## Li2SrPaF8 (space group I-4)
r²SCAN results
total magnetic moment per atom: 0.08 μB per atom